transition-state theory with Eckart tunneling on PW6B95-D3(BJ)//ωB97X-D3(BJ) run on gas-phase formation of Ga(C2H5)2(CH3S) and C2H6 from Ga(C2H5)3 and CH3SH by protonolysis (remark: the same calculation in ωB97M-V missed its lab check on rates) finished: log10 of the rate constant in cm³ molecule⁻¹ s⁻¹ (100 °C, high-pressure limit) = -19.4, log10 of the rate constant in cm³ molecule⁻¹ s⁻¹ (200 °C, high-pressure limit) = -18.5, log10 of the rate constant in cm³ molecule⁻¹ s⁻¹ (300 °C, high-pressure limit) = -17.8, log10 of the rate constant in cm³ molecule⁻¹ s⁻¹ (400 °C, high-pressure limit) = -17.3
transition-state theory with Eckart tunneling on PBE0-D3(BJ)//ωB97X-D3(BJ) run on gas-phase protolysis SiH(N(CH3)2)3 + N2H4 → Si(N(CH3)2)3(NHNH2) + H2 (remark: the same calculation in ωB97M-V missed its lab check on rates) finished: log10 of the rate constant in cm³ molecule⁻¹ s⁻¹ (100 °C, high-pressure limit) = -34.4, log10 of the rate constant in cm³ molecule⁻¹ s⁻¹ (200 °C, high-pressure limit) = -30.4, log10 of the rate constant in cm³ molecule⁻¹ s⁻¹ (300 °C, high-pressure limit) = -27.8, log10 of the rate constant in cm³ molecule⁻¹ s⁻¹ (400 °C, high-pressure limit) = -25.8
transition-state theory with Eckart tunneling on ωB97M-V//ωB97X-D3(BJ) run on the gas-phase insertion SiH(CH3)3 + SiHCl → CH3SiH(CH3)SiHClCH3 (remark: this method missed its lab check on rates; may be far slower at low pressure) finished: log10 of the rate constant in cm³ molecule⁻¹ s⁻¹ (100 °C, high-pressure limit) = -25.6, log10 of the rate constant in cm³ molecule⁻¹ s⁻¹ (200 °C, high-pressure limit) = -23.3, log10 of the rate constant in cm³ molecule⁻¹ s⁻¹ (300 °C, high-pressure limit) = -21.8, log10 of the rate constant in cm³ molecule⁻¹ s⁻¹ (400 °C, high-pressure limit) = -20.7
transition-state theory with Eckart tunneling on ωB97M-V//ωB97X-D3(BJ) run on gas-phase formation of BBr(NH2)2 and HBr from BBr2NH2 and NH3 by protonolysis (remark: this method missed its lab check on rates) finished: log10 of the rate constant in cm³ molecule⁻¹ s⁻¹ (100 °C, high-pressure limit) = -15.4, log10 of the rate constant in cm³ molecule⁻¹ s⁻¹ (200 °C, high-pressure limit) = -14.9, log10 of the rate constant in cm³ molecule⁻¹ s⁻¹ (300 °C, high-pressure limit) = -14.6, log10 of the rate constant in cm³ molecule⁻¹ s⁻¹ (400 °C, high-pressure limit) = -14.4